{"formula": "aluminium nitride (AlN)", "case": "N vacancy adjacent to Y at the Al position (V_N–Y_Al), charge -2, spin 1/2, about Cs symmetry, nucleus: Al with 4 N at 1.86 to 1.90 Å, 5.3 Å from the atom with the most spin, mean of 2 alike", "xc": "r²SCAN on HSE06 geometries", "remark": "the isotropic part lacks core polarization", "isotropic ²⁷Al hyperfine coupling a [MHz]": 38.7, "axial ²⁷Al hyperfine coupling b (A∥ = a + 2b) [MHz]": 2.24}